Task: estimate the transition-state theory on HSE06-D3(BJ)//r²SCAN+rVV10 result for the reaction O-GeH3* + H2O → O-GeH2(OH)* + H2 (co-reactant's ligand exchange; following O-H* + Ge2H6 → O-GeH3* + GeH4; the grafted Ge is bonded to one O of the surface; GeH3 = germyl) on hydroxylated α-cristobalite SiO₂(101) (single silanols, 4.9 OH/nm²) (A_cell = 1.63 nm²) (remark: r2SCAN+rVV10 missed its lab check on barriers).
Answer: log10 of the barrier-crossing rate in s⁻¹ per vacant site from the gas phase at 100 °C and 1 Torr -15.2, log10 of the barrier-crossing rate in s⁻¹ per vacant site from the gas phase at 200 °C and 1 Torr -12.1, log10 of the barrier-crossing rate in s⁻¹ per vacant site from the gas phase at 300 °C and 1 Torr -10.0, log10 of the barrier-crossing rate in s⁻¹ per vacant site from the gas phase at 400 °C and 1 Torr -8.6, log_10 k(100 °C) for barrier crossing by the adsorbed reactant (k in s⁻¹) -13.1 and log_10 k(200 °C) for barrier crossing by the adsorbed reactant (k in s⁻¹) -8.2

Task: estimate the transition-state theory on r²SCAN+rVV10 result for the reaction GeH3SiH3(g) + H* → SiH3* + GeH4(g) (exchange with a surface group; the two bonds swap partners) at a surface Ge atom on H-covered Ge(110) (1.36 nm² cell) (remark: not checked against measurements).
Answer: log10 r (r in s⁻¹ per free site), from the gas phase at 1 Torr and 300 °C -15.4, log10 r (r in s⁻¹ per free site), from the gas phase at 1 Torr and 400 °C -12.7, log10 r (r in s⁻¹ per free site), from the gas phase at 1 Torr and 500 °C -10.7, base-10 logarithm of the rate constant (s⁻¹) at 300 °C, with the adsorbed state as the initial state -6.3 and base-10 logarithm of the rate constant (s⁻¹) at 400 °C, with the adsorbed state as the initial state -3.5

Q: What does transition-state theory on RPBE//r²SCAN+rVV10 give for the etch step (*Si)3SiCl + HF(g) → (*Si)2SiClF + *SiH (HF breaking the Si-Si back bond) on H/Si(111) at a coverage of one H on every top-layer Si atom (A_cell = 1.15 nm²) (remark: r2SCAN+rVV10 missed its lab check on barriers; other bonds change too)?
A: The log₁₀ of the barrier-crossing rate (s⁻¹ per free site) from the gas phase at 25 °C and 1 Torr is -31.3, the log₁₀ of the barrier-crossing rate (s⁻¹ per free site) from the gas phase at 250 °C and 1 Torr is -16.6 and the log₁₀ of the barrier-crossing rate (s⁻¹ per free site) from the gas phase at 600 °C and 1 Torr is -8.6.